DFT (PBEsol) predicts that a neutral Hf antisite on the Nb site (Hf_Nb) in HfTa₂NbN₄ (No. 156) (32-atom cell, from the pure elements) has a formation energy of -1.1 eV.

hybrid DFT (HSE06) gives neutral interstitial P (Pᵢ) in In₆AlP₅Sb₂ (No. 1) (28-atom cell, from the pure elements) (remark: doubtful: it includes the strain energy of another functional's geometry) a formation energy of 2.5 eV.

hybrid DFT (HSE06) gives a neutral Ta antisite on the Ru site (Ta_Ru) (next to 2 Ta and 6 Ti) in Ti₅TaRu₆ (No. 71) (24-atom cell, from the pure elements) (remark: doubtful: it includes the strain energy of another functional's geometry) a formation energy of 1.9 eV.

SevenNet-0 (machine-learned potential) gives a neutral missing Mo atom (v_Mo) (site 2 of 2) in Nb₅Mo₃ (No. 123) (32-atom cell, Nb-rich) a formation energy of 2.1 eV.

PET-MAD-S 1.6 (machine-learned potential) predicts that a neutral missing La atom (v_La) in LaZrGe (No. 129) (24-atom cell, from the pure elements) has a formation energy of 2.8 eV.

hybrid DFT (HSE06) gives a neutral missing Al atom (v_Al) in Sr₃TiAl₂O₉ (No. 164) (45-atom cell, from the pure elements) (remark: doubtful: it includes the strain energy of another functional's geometry) a formation energy of 15.6 eV.

PET-OMAD-S (machine-learned potential) predicts that a neutral B interstitial defect (Bᵢ) in ScZrCu₁₀ (No. 47) (24-atom cell, from the pure elements) has a formation energy of 0.2 eV.

MACE-MPA-0 (machine-learned potential) gives a neutral Ti vacancy (next to 2 C and 3 O) in Ti8C4O3 (C2/m) (30-atom cell, from the pure elements) a formation energy of 2.9 eV.

DFT (PBEsol) predicts that a neutral missing O atom (v_O) (site 1 of 2) in NaCoNi₂O₆ (No. 12) (30-atom cell, from the pure elements) has a formation energy of 2.2 eV.

DFT (PBEsol) gives a neutral missing Al atom (v_Al) (next to 4 Al, 4 Ni and 4 Ti) in Ti₂TaNi₂Al₅ (No. 127) (40-atom cell, from the pure elements) a formation energy of 1.5 eV.

DFT (PBEsol) gives a neutral missing O atom (v_O) (site 3 of 8) in MgCd₂Zn₅O₈ (No. 6) (32-atom cell, from the pure elements) a formation energy of 1.9 eV.

DFT (r2SCAN) predicts that a neutral missing O atom (v_O) (next to 1 Mo) in MoO₃ (No. 52) (32-atom cell, Mo-rich) has a formation energy of 1.0 eV.

PBEsol+D3 gives a neutral missing S atom (v_S) (site 2 of 3) in Zn₆S₅Se (No. 5) (36-atom cell, from the pure elements) (remark: doubtful: it includes the strain energy of another functional's geometry) a formation energy of 4.4 eV.

r2SCAN+rVV10 predicts that a neutral missing Cl atom (v_Cl) (site 2 of 3) in WCl₄ (No. 12) (40-atom cell, Cl-rich) has a formation energy of 3.4 eV.

r2SCAN+SOC gives a neutral missing N atom (v_N) in Hf₆NO (No. 148) (32-atom cell, from the pure elements) (remark: doubtful: it includes the strain energy of another functional's geometry) a formation energy of 4.0 eV.

PET-OMat-S (machine-learned potential) gives a neutral In-on-As antisite (site 3 of 5) in In4GaAs5 (Cm) (30-atom cell, from the pure elements) a formation energy of 2.0 eV.

hybrid DFT (HSE06) gives a neutral missing Sb atom (v_Sb) (site 3 of 3) in Pt₂SnSb₃ (No. 6) (24-atom cell, from the pure elements) (remark: doubtful: it includes the strain energy of another functional's geometry) a formation energy of 3.1 eV.

DFT (PBEsol) gives a neutral Ba vacancy in BaCaGa2Si2 (P63/mmc) (36-atom cell, from the pure elements) a formation energy of 2.8 eV.

DFT (r2SCAN) gives neutral interstitial Cd (Cdᵢ) in Mg₂CdZnSe₄ (No. 8) (32-atom cell, from the pure elements) a formation energy of 2.4 eV.

r2SCAN+SOC gives a neutral C vacancy (next to 3 Ta and 2 W) in Ta3W5C3N5 (Pm) (32-atom cell, from the pure elements) (remark: doubtful: it includes the strain energy of another functional's geometry) a formation energy of 0.9 eV.

DFT (LDA) gives a neutral As vacancy (site 2 of 2) in In2Al2NAs3 (Amm2) (32-atom cell, from the pure elements) (remark: doubtful: it includes the strain energy of another functional's geometry) a formation energy of 1.2 eV.

r2SCAN+D3(BJ)-ATM predicts that a neutral missing Ga atom (v_Ga) (8-fold site) in Sc₅PdGa₄ (No. 123) (40-atom cell, from the pure elements) (remark: doubtful: it includes the strain energy of another functional's geometry) has a formation energy of 1.4 eV.

DFT (PBEsol) predicts that a neutral H interstitial defect (Hᵢ) in La₂CoZnBi (No. 123) (30-atom cell, from the pure elements) has a formation energy of 0.2 eV.

PET-OMAD-S (machine-learned potential) predicts that a neutral missing Rh atom (v_Rh) in SrMg₂Rh (No. 160) (32-atom cell, from the pure elements) has a formation energy of 1.2 eV.